m-ZrO₂, F(O)-N(O), charge +1, spin 1/2, on the O site with 3 Zr at a mean 2.09 Å and the O site with 3 Zr at a mean 2.09 Å, about C1 symmetry, nucleus: F with 3 Zr at 2.17 to 2.35 Å, part of the defect, 2.6 Å from the atom with the most spin | DD-PBE0 on HSE06 geometries (remark: this charge is never the stable one) | isotropic ¹⁹F hyperfine coupling constant: -7.25 MHz | anisotropic ¹⁹F hyperfine constant b (A∥ = a + 2b): -2.62 MHz | Voronoi spin population of the atom: 0.000 electrons
one Ni interstitial in FSG (SiOF) with 7% F, net charge +1, mean of per-cell minimum-energy sites | r2SCAN (remark: the glass is a bond-switching model) | QTAIM charge of Ni: 0.76 e | total magnetisation: 1 μ_B
4H-SiC, Moᵢ center, 4H polytype, charge +2, spin 1, about Cs symmetry, nucleus: Mo with 6 C at 2.13 to 2.30 Å and 6 Si at 2.20 to 2.57 Å, part of the defect and with the most spin | r2SCAN on HSE06 geometries (remark: the ground state is unsure) | Voronoi spin population of the atom: 1.035 electrons
bare α-Al2O3(0001), C atom (bonded to 3 H and N; one of 4 alike) of intact adsorbed SiH2(NMe2)2, coverage 0.73 per nm² | r2SCAN ΔSCF on r2SCAN+rVV10 geometries (remark: not checked against measurements; partly dissociated, with a bond stretched by over 18%; a bond of the surface opens) | core-level C 1s binding-energy shift (relative to C bonded to 3 H and N in gaseous SiH2(NMe2)2): -0.52 eV | initial-state part of the C 1s shift (relative to C bonded to 3 H and N in gaseous SiH2(NMe2)2): 0.33 eV | final-state (screening) part of the C 1s shift (relative to C bonded to 3 H and N in gaseous SiH2(NMe2)2): -0.85 eV
the gas-phase dissociation Pt(CO)3(SMe2) → Pt(CO)2(SMe2) + CO | PBE0-D3(BJ)//ωB97X-D3(BJ) (remark: not checked against measurements) | bond dissociation energy at 0 K: 0.81 eV
the fcc Rh(001) / 6.9 F atoms per nm² / fcc Rh(001) junction, listed from the bottom up, close-packed rows parallel | r2SCAN (remark: an idealized interface) | average Bader charge of F atoms in the interlayer: -0.61 e | minimum F–Rh separation: 2.01 Å
AlH(Me-amd) adsorbed on Al/Ru-terminated RuAl(110), Me-amd: N,N'-dimethylacetamidinate | RPBE//rev-vdW-DF2 (remark: the same calculation in rev-vdW-DF2 missed its lab check) | reaction energy to form it from solid aluminum and gaseous CH₄, NH₃ and H₂: 2.59 eV
CdMg₃Te₄ in #215, Al(Cd) center, alloy with an ordered atomic arrangement | r2SCAN+rVV10 (remark: this charge state isn't settled) | Bader charge of the Al atom in charge state +1: 2.01 e | Bader charge of the Al atom in charge state -1: 0.67 e
BN in #216, S(N)-Hᵢ, Q = +1, S = 1/2, point group ~Cs | HSE06 (remark: this charge is never the stable one) | net spin magnetization summed over all B sites: 0.55 electrons | net spin magnetization summed over all H sites: 0.14 electrons | net spin magnetization summed over all N sites: 0.27 electrons | net spin magnetization summed over all S sites: 0.04 electrons
first transition state in the aqueous oxidation of the Si-H bond of SiH(OH)2-H by peracetic acid, 3 further explicit waters, etchant at 1 mol/L, multistep oxidation; at this point: Si-O forms and 3 H transfers | B3LYP-D4/C-PCM | silicon–hydrogen separation along the bond to the leaving group: 1.483 Å | magnitude of the imaginary vibrational frequency: 591 cm^-1 | forming Si–O bond distance: 1.936 Å | angle of the bond being formed to the leaving-group bond: 86 deg
5-layer stack of InSe in AbbA BccB AbbA BccB CaaC stacking, anion positions in capital letters, lowest atomic plane first | r2SCAN+rVV10 (remark: not checked against measurements) | ΔV (electrostatic potential averaged over atomic sites, layer 5 − layer 4, counted from the bottom): -15.5 mV | interlayer electron transfer from layer 4 up to layer 5: 0.43 ×10¹² cm⁻²
ferroelectric Pca2_1 Hf₀.₅Zr₀.₅O₂(111) film sandwiched between Ru(0001) electrodes under short-circuit conditions, 6 cation planes thick, ordered alloy, hcp Ru strained to fit the film, abrupt single-domain model, polarization counted from cubic fluorite, with Mo in place of all the outermost cations and 1 O added for each outermost cation at its top interface, polarized away from the top interface, planes counted from the interface that the polarization points away from | r2SCAN+rVV10 (remark: not checked against measurements) | out-of-plane polar cation–anion displacement in cation layer 1: -0.09 Å | out-of-plane polar cation–anion displacement in cation layer 2: 0.14 Å | out-of-plane polar cation–anion displacement in cation layer 3: 0.14 Å | out-of-plane polar cation–anion displacement in cation layer 4: 0.14 Å | out-of-plane polar cation–anion displacement in cation layer 5: 0.14 Å | out-of-plane polar cation–anion displacement in cation layer 6: 0.19 Å
Si–O bond cleavage in the silicon oxynitride cluster model Si(OH)₃-OSi(NH₂)₃ by H₃PO₄ in aqueous solution, associative attack at 1 molar etchant, with 3 more water molecules included explicitly | ωB97M-V/SMD//B3LYP-D4 (remark: this method missed its lab check) | G_rel of the reactant complex (RC) at 25 °C, with the infinitely separated reactants set to zero: -23.0 kJ mol⁻¹ | activation free energy from the separated reactants to the first transition state (Si–O bond formation) at 25 °C: 21.0 kJ mol⁻¹ | G_rel of the intermediate (adduct, 25 °C, separated reactants as reference): 9.5 kJ mol⁻¹ | ΔG(separated reactants → TS2) for Si–O bond cleavage with 2 transfers of H at 25 °C: 43.0 kJ mol⁻¹ | Gibbs energy ΔG of the post-reactive complex relative to the reactants at infinite separation (25 °C): -10.7 kJ mol⁻¹
unsupported 6-cation-layer (001) slab cleaved from ferroelectric o-ZrO₂ (Pca21), c polar, 53 Å² 1×2 cell, 2 × (OH⁻ on the P+ surface, H⁺ on the P− surface), 2 In replacing Zr in the outermost cation layer at P+, 1 oxygen vacancy per cell | one-shot HSE06 on r2SCAN+rVV10 orbitals and geometries (remark: not checked against measurements; includes a lasting rearrangement of the host; sensitive to the arrangement of H; the k-mesh can miss a band edge) | ionisation energy of the positively polarised face: 8.14 eV | VBM depth below the vacuum level of the negative polar face: 6.51 eV | electron affinity (positive polarization face): 3.68 eV | χ (P⁻ surface): 2.05 eV | calculated bandgap (counting any surface states): 4.46 eV
β-Si₃N₄(0001) with surface densities of 6.0 nm⁻² for OH and 6.0 nm⁻² for NH, band of the torsion of CH3 bonded to N (mixed with the skeletal bend at Hf bonded to three N and O; 3 modes per cell) at the reacting site after the step O-H* + Hf(NMe2)4 → O-Hf(NMe2)3* + HNMe2, cell area 1.5 nm² | PBEsol (remark: not checked against measurements; the product may have lower forms; less sure, as it couples to atoms that were held; rough, from few k-points) | I_IR per cell (in-plane, x + y): 25 km/mol
zircon-type ZrSiO₄, Mo(Si) center | HSE06 (remark: less sure for a partly filled d or f shell; the host's gap may be too narrow) | (1+/2+) thermodynamic transition level above the valence band edge: 2.87 eV | (1+/2+) thermodynamic transition level below the conduction band edge: 3.59 eV | (0/1+) thermodynamic transition level above the valence band edge: 3.65 eV | donor ionization energy (0/1+): 2.81 eV | acceptor ionization energy (1-/0): 5.00 eV | (1-/0) thermodynamic transition level below the conduction band edge: 1.46 eV